First-principles data

Hf₂SSe₂Te [P3m1], neutral sulfur on the hafnium site (S_{Hf}) (next to 3 Se and 3 Te), 24-atom cell by DFT (LDA) => density of states within about 0.4 eV of the Fermi level 0.165 states/eV per atom
TiNbSi₄ [Amm2] by rVV10 => density of states within about 0.4 eV of the Fermi level 0.395 states/eV per atom
β-SrSi₂, lanthanum at the strontium position (La_{Sr}), 1 in 10 by TPSS => density of states within about 0.4 eV of the Fermi level 0.281 states/eV per atom
TaNbCN [P3m1], S substituting for C, 1 in 9 by DFT (r2SCAN) => density of states within about 0.4 eV of the Fermi level 0.447 states/eV per atom
hcp In by DFT (LDA) => density of states within about 0.4 eV of the Fermi level 0.484 states/eV per atom
pyrite PdSe₂, gold at the palladium position (Au_{Pd}), 1 in 8 by DFT (PBEsol) => density of states within about 0.4 eV of the Fermi level 0.560 states/eV per atom
TaMo2ReS8 [Pmm2], Cl substituting for S (next to 1 Mo and 2 Ta), 1 in 16 by rev-vdW-DF2 => density of states within about 0.4 eV of the Fermi level 0.364 states/eV per atom
Si₅C₃Ge₂ [Cm], neutral germanium on the silicon site (Ge_{Si}) (site 3 of 3), 30-atom cell by DFT (r2SCAN) => density of states within about 0.4 eV of the Fermi level 0.144 states/eV per atom
WMoO₂S₂ [P-6m2] by optB88-vdW => density of states within about 0.4 eV of the Fermi level 0.135 states/eV per atom
ZrN [P-3m1], carbon at the nitrogen position (C_{N}), 1 in 18 by SCAN => density of states within about 0.4 eV of the Fermi level 0.294 states/eV per atom
GeSi2C2Sn [P3m1], neutral C vacancy (next to 4 Si), 24-atom cell by DFT (PBE) => density of states within about 0.4 eV of the Fermi level 0.202 states/eV per atom
Sn2Si4C5Ge [Cm], B substituting for Si (site 1 of 4), 1 in 12 by r2SCAN+SOC => density of states within about 0.4 eV of the Fermi level 0.020 states/eV per atom
Hf3TiC4 [R-3m], neutral B interstitial, 32-atom cell by DFT (PBEsol) => density of states within about 0.4 eV of the Fermi level 0.182 states/eV per atom
MgZrInC [P-6m2] by DFT (LDA) => density of states within about 0.4 eV of the Fermi level 0.291 states/eV per atom
LaPd₂Sb₂ [P4/nmm], germanium at the antimony position (Ge_{Sb}) (5-fold site), 25% Ge by r2SCAN+rVV10 => density of states within about 0.4 eV of the Fermi level 0.433 states/eV per atom
YRu3B2 [P6/mmm] by DFT (PBE) => density of states within about 0.4 eV of the Fermi level 0.640 states/eV per atom
MoRe₃S₄Te₄ [R3m] by DFT (PBEsol) (remark: doubtful) => density of states within about 0.4 eV of the Fermi level 0.251 states/eV per atom
GaTa4Se8 [F-43m], neutral Se vacancy (3-fold site), 26-atom cell by DFT (PBE) => density of states within about 0.4 eV of the Fermi level 0.359 states/eV per atom
AuCu3-type LaSn₃, antimony at the tin position (Sb_{Sn}), 1 in 24 by WC => density of states within about 0.4 eV of the Fermi level 0.577 states/eV per atom
rock-salt TaC, neutral carbon self-interstitial (Cᵢ), 32-atom cell by DFT (PBEsol) => density of states within about 0.4 eV of the Fermi level 0.292 states/eV per atom
Ta₂TiC₃ [Immm], neutral hydrogen interstitial (Hᵢ), 30-atom cell by optB88-vdW => density of states within about 0.4 eV of the Fermi level 0.297 states/eV per atom
Ba₃Pd₆P₃Sb₂As [Cm] by DFT (PBEsol) => density of states within about 0.4 eV of the Fermi level 0.419 states/eV per atom, energy of mixing from BaPd2PAs and BaPd2PSb in the P4mm structure 5.549 meV/atom
La₅Bi₃ [P6₃/mcm], tin at the bismuth position (Sn_{Bi}), 16.7% Sn by DFT (PBEsol) => density of states within about 0.4 eV of the Fermi level 1.046 states/eV per atom
Si₇C [P-43m], neutral copper interstitial (Cuᵢ), 32-atom cell by DFT (PBE) (remark: doubtful) => density of states within about 0.4 eV of the Fermi level 0.152 states/eV per atom
Ca3AuN [Pm-3m], C substituting for N, 25% C by AM05 => density of states within about 0.4 eV of the Fermi level 0.541 states/eV per atom
TaNbW₂ [P2/m], neutral niobium on the tungsten site (Nb_{W}), 32-atom cell by DFT (r2SCAN) => density of states within about 0.4 eV of the Fermi level 0.704 states/eV per atom
LiInTa₂N₄ [I-4m2], neutral tantalum on the lithium site (Ta_{Li}), 32-atom cell by DFT (PBEsol) => density of states within about 0.4 eV of the Fermi level 0.232 states/eV per atom
Sr₂CrHfO₆ [Fm-3m], antimony at the chromium position (Sb_{Cr}), 1 in 4 by DFT (r2SCAN) => density of states within about 0.4 eV of the Fermi level 0.233 states/eV per atom, spin polarisation near the Fermi level 99.95 %, net spin moment of the cell 6.999 μB, largest spin moment on one atom 2.310 μB
In₄As₂NSb [Pm] by DFT (PBE) => density of states within about 0.4 eV of the Fermi level 0.146 states/eV per atom
Zr3CN2 [I4/mmm], neutral Zr vacancy (next to 4 C and 2 N), 30-atom cell by DFT (PBE) => density of states within about 0.4 eV of the Fermi level 0.267 states/eV per atom
Nb₂AsP [Cm], hafnium at the niobium position (Hf_{Nb}) (site 5 of 6), 8.33% Hf by RPBE => density of states within about 0.4 eV of the Fermi level 0.317 states/eV per atom
Sn₂Ge₃Si₃ [P1], antimony at the germanium position (Sb_{Ge}) (site 2 of 6), 1 in 12 by DFT (r2SCAN) => density of states within about 0.4 eV of the Fermi level 0.122 states/eV per atom